DFT results

| Formula | Space group | Functional | Cell volume per atom [Å³/atom] |
|---|---|---|---|
| YLuB2 | P-1 | HSE06 | 18 |
| SrPd | Cmcm | SG4 | 26 |